DFT results

HSE06 hybrid DFT run on ZrGe2 (#63), after r2SCAN structural relaxation, unit cell with c < a < b finished: ballistic conductance per area (across the (001) plane) = 0.363 ×10¹⁵ S/m², ballistic conductance per area (across the (100) plane) = 0.341 ×10¹⁵ S/m², ballistic conductance per area (across the (010) plane) = 0.166 ×10¹⁵ S/m², ballistic conductance per area (across the (110) plane) = 0.334 ×10¹⁵ S/m², ballistic conductance per area (across the (101) plane) = 0.337 ×10¹⁵ S/m², ballistic conductance per area (across the (011) plane) = 0.356 ×10¹⁵ S/m²
rev-vdW-DF2//r²SCAN+rVV10 run on clean (0001) surface of ruthenium, reaction Ta(NtBu)(NMe2)3 → C10H26N4Ta* + H* (by C-H scission; Ta(NtBu)(NMe2)3 = (tert-butylimido)tris(dimethylamido)tantalum) at a full inhibitor layer of (dimethylamino)trimethylsilane (bound by SiMe3(NMe2) → SiC5H14N* + ½ H2; 1.9 per nm²), 1.57 nm² supercell (remark: not checked against measurements; an unconfirmed saddle; the inhibitors move aside, over an unknown barrier) finished: transition-state energy (relative to the separated reactants) = 0.92 eV, activation barrier (from the adsorbed state) = 1.09 eV, shift of the transition-state energy by the inhibitor (inhibited less uninhibited surface, each at its best site) = 3.70 eV
r²SCAN with semicore states run on low-density a-InGaZnO4 (ρ = 4.75 g/cm³), O atom (bonded to 2 In and 1 Ga at 1.86 to 2.15 Å), quenched sample no. 4, free of defects (remark: such values missed their lab check; a learned potential made the glass) finished: quadrupole coupling C_Q of ¹⁷O = 6.06 MHz
r2SCAN meta-GGA run on wurtzite AlN, (H(i) + N(i)) complex, lowest-energy configuration for each charge state (remark: not checked against measurements) finished: relaxation volume (charge +1, Fermi level at the valence band top) = 13.2 Å³, relaxation volume (charge +1, Fermi level at the conduction band bottom) = 20.0 Å³, slope of the formation energy with tensile biaxial strain in the (001) plane (charge +1, Fermi level at the valence band top) = -173 meV/%, slope of the formation energy with tensile strain under uniaxial stress along [100] (charge +1, Fermi level at the valence band top, minimum over orientations) = -97 meV/%, slope of the formation energy with tensile strain under uniaxial stress along [100] (charge +1, Fermi level at the valence band top, maximum over orientations) = -4 meV/%
HSE06 ΔSCF on r²SCAN+rVV10 geometries run on hydroxylated α-cristobalite SiO2(101) (single silanols, 4.9 OH/nm²), O atom (in C7H9O2Si; bonded to H and Si; accepting an H bond from O, donating an H bond to O) of the adsorbed product of the step O-SiPh(OMe)2* + H2O → O-SiPh(OH)(OMe)* + MeOH (earlier: SiPh(OMe)3 binds at O-H and loses OMe as MeOH), adsorbate coverage of 0.61 per nm² (remark: not checked against measurements; the product may have lower forms) finished: core-level O 1s binding-energy shift (relative to O bonded to 2 H in gaseous H2O) = -1.54 eV
rev-vdW-DF2//r²SCAN+rVV10 run on clean (111) surface of copper, reaction Ru(EtCp)2 → C14H17Ru* + H* (by C-H scission; Ru(EtCp)2 = bis(ethylcyclopentadienyl)ruthenium) at a full inhibitor layer of 3-hexyne (bound by hexyne → C6H9* + ½ H2; 2.7 per nm²), less one molecule per cell,, 1.48 nm² supercell (remark: not checked against measurements; the inhibitors move aside, over an unknown barrier) finished: transition-state energy (relative to the separated reactants) = 0.92 eV, activation barrier (from the adsorbed state) = 1.81 eV, shift of the transition-state energy by the inhibitor (inhibited less uninhibited surface, each at its best site) = 0.57 eV, reaction energy (from the separated reactants to the adsorbed products) = 0.04 eV
HSE06-D3(BJ)//r²SCAN+rVV10 run on Cl-covered Ge(111), reaction GeH4(g) + Cl* → H* + GeH3Cl(g) (exchange with a surface group; the two bonds swap partners) at a surface Ge atom, 1.25 nm² cell (remark: not checked against measurements) finished: adsorption energy before reaction (negative if bound) = -0.19 eV, reaction energy (from the separated reactants to the separated products) = 0.03 eV, reaction energy (from the separated reactants to the adsorbed products, before desorption) = -0.32 eV, desorption energy of the gaseous product = 0.35 eV
HSE06 ΔSCF on r²SCAN+rVV10 geometries run on clean α-Al2O3(0001) surface, I atom (bonded to Hf, and to Al of the surface; one of 3 alike) of intact adsorbed HfI4, adsorbate coverage of 0.73 per nm² (remark: its lab check passed, but had no case like this; at best metastable, as a reacted form is lower) finished: core-level I 3d5/2 binding energy (from the vacuum level of the adsorbate-free surface, calibrated to one measured line) = 624.95 eV